cubic tungsten [Im-3m], triaxial tension, σ1 = σ2 = σ3 by RPBE (remark: not checked against measurements; in r2SCAN an instability sets in before the peak) → ideal hydrostatic tensile strength (first maximum of the true stress) 48.6 GPa, mean linear engineering strain at peak stress 16 %
cubic carbon [Fd-3m], triaxial tension, σ1 = σ2 = σ3 by DFT (PBEsol) (remark: not checked against measurements) → ideal hydrostatic tensile strength (first maximum of the true stress) 84.3 GPa, mean linear engineering strain at peak stress 18 %